Computed values

Task: estimate the ωB97M-V/SMD//B3LYP-D4 result for aqueous-phase Hf–N bond scission by F⁻ in the model cluster HfF₃-NHHf(OH)₃ for the oxidised surface of hafnium nitride (explicit solvation by 3 further H2O, 1 mol dm⁻³ etchant, mechanism in which the metal first coordinates the new ligand) (remark: this method missed its lab check; the metal has fewer neighbors than in many solids, so may react far more easily than its film; the metal may hold too few waters; ωB97M-V's barriers on metals are below measured ones; forms with a further bridge, which can be much lower, were left out).
Answer: Gibbs free energy barrier at 25 °C (largest rise from the reactants or any preceding minimum) 97.0 kJ/mol and log10 of the per-bond transition state theory rate in s⁻¹ at 25 °C in 1 M etchant -4.2